magnesium tin selenide MgSn4Se5 (#166), +1% (0001) biaxial strain / DFT (r2SCAN) / lowest optical-branch frequency at the BZ center (negative for an imaginary mode) -29.75 cm⁻¹
InSn intermetallic (#123), uniaxial strain ∥ [100]: -1% / DFT (r2SCAN) / DOS within ~0.2 eV of E_F 0.481 states/eV per atom / ⟨v_F⟩ 11.94 10⁵ m/s